Calculated properties

Calculations on B2 CoSi with DFT (LDA) yield a cell volume per atom of 10.1 Å³/atom.
Calculations on NiAl2 (Cmmm) with hybrid DFT (HSE06) yield a cell volume per atom of 13.1 Å³/atom.
Calculations on hexagonal Ti3Sn with DFT-PBEsol yield a cell volume per atom of 17.4 Å³/atom.
With hybrid DFT (HSE06), we obtain for rhombohedral Nb2V3Fe (R-3m) (-1.5% biaxial strain in the (0001) plane) a cell volume per atom of 14.1 Å³/atom.